## amorphous SiO2 surface with an OH density of 4.1 nm⁻², MoF6 adsorbed on a full inhibitor layer of trimethoxy(propyl)silane (bound by Si(nPr)(OMe)3 + H* → SiC5H13O2* + CH4O; 2.8 per nm²), 1.45 nm² surface unit cell
r2SCAN+rVV10 results
remark: not checked against measurements; one patch of a glass that a learned potential made; the slab has a lower form
molecular adsorption energy (negative if bound): -0.32 eV